With LC-ωPBE-D3(BJ)/SMD//B3LYP-D4, we obtain for the cleavage of the Si–O bond by H₃PO₄ in water for the Si(OH)₂F-OSiH₃ cluster model of SiO₂ (explicit solvation by 3 further H2O, 1 mol dm⁻³ etchant, by an associative mechanism) (remark: this method missed its lab check) a largest free energy barrier at 25 °C measured from the reactants or any preceding minimum of 69.2 kJ/mol and a common logarithm of the transition-state theory (TST) rate per bond per second in 1 molar etchant at 25 °C of 0.7.
Calculations on the first transition state in the aqueous cleavage of the Ge-Si bond of GeH3-SiH3 (a cluster model of SiGe) by OH⁻ (3 further explicit waters, etchant at 1 mol/L, direct path with no adduct; at this point: Ge-O forms and Ge-Si breaks) with B3LYP-D4/C-PCM yield a length of the Ge–Si bond to the leaving group of 3.017 Å, an imag. freq. (abs. value) of 61 1/cm, an internuclear distance of the nascent Ge–O bond of 1.927 Å and an entering group–reaction centre–leaving group angle of 171 °.